First-principles data

MgTeO3 (P6322) / r2SCAN+rVV10 / ρ 4.53 g/cm3 / decomposition energy (negative if stable) 25 meV/atom / atomisation energy per atom 4.51 eV per atom
MoO3 (Cmcm) / r2SCAN+rVV10 / ρ 4.23 g/cm3 / decomposition energy (negative if stable) 127 meV/atom / atomisation energy per atom 5.60 eV per atom; vs experimental value: MoO3 (orthorhombic, Pnma): density = 4.69 g/cm³, cohesive energy = 2136 kJ/mol, or 5.535 eV per atom (atomization energy at 0 K)
CdZn2Se3 (Cmc21) / r2SCAN+rVV10 / ρ 5.48 g/cm3 / decomposition energy (negative if stable) 4 meV/atom / atomisation energy per atom 2.92 eV per atom
YbAuBi (F-43m) / r2SCAN / ρ 11.84 g/cm3 / decomposition energy (negative if stable) -83 meV/atom / atomisation energy per atom 3.38 eV per atom / electronic density of states at the Fermi level N(EF) 0.21 per eV per atom